First-principles data

| compound | symmetry | system | functional | remark | result |
|---|---|---|---|---|---|
| monoclinic NiCu₂ (100) surface | No. 12 | film thickness 7.6 Å | LDA | - | electron work function 4.3 eV |
| MgCo6Si2Ge4 | P-6m2 | - | LDA | doubtful: it includes the strain energy of another functional's geometry | formation energy referenced to the P6/mmm phases of MgCo₆Ge₆ and MgCo₆Si₆ -0.677 meV/atom |